When CuPt-ordered AlGaAs2 (R3m, No. 160) is calculated with MACE-MPA-0 (machine-learned potential), the atomic volume is 23.5 Å3/atom.